When zirconium germanide (ZrGe2) (#70) is calculated with SCAN, the formation energy is -0.61 eV per atom.